Computed values

Within PBE0-D3(BJ), the gas-phase reaction Fe(C6H6)(chd) → Fe(chd) + C6H6 (chd: 1,3-cyclohexadiene) is found to have a shortest Fe-C distance to the leaving ligand in the reactant of 2.048 Å, a longest Fe-C contact to the leaving ligand before dissociation, in the reactant of 2.078 Å, a Wiberg-Mayer bond order to the leaving group (total) of 1.82, a Σq_Bader over the atoms of the leaving ligand, reactant state of -0.26 e and an electronic dissociation energy with fragments kept at their geometries in the reactant of 237 kJ mol⁻¹. Within PBE0-D3(BJ), the gas-phase reaction FeCpEt(CO)2 → FeEt(CO)2 + Cp is found to have a shortest Fe-C distance to the leaving ligand in the reactant of 2.093 Å, a longest Fe-C contact to the leaving ligand before dissociation, in the reactant of 2.101 Å, a Wiberg-Mayer bond order to the leaving group (total) of 1.22, a Σq_Bader over the atoms of the leaving ligand, reactant state of -0.23 e and an electronic dissociation energy with fragments kept at their geometries in the reactant of 491 kJ mol⁻¹.